How well do first-principles methods describe MnZn3 (P63/mmc)?

Lattice constant a. Calculations give 5.355 Å with PBEsol and 5.469 Å with PBE. In the lab it is 2.75 Å (ε', Ni3Sn type, hcp subcell, metastable quenched phase).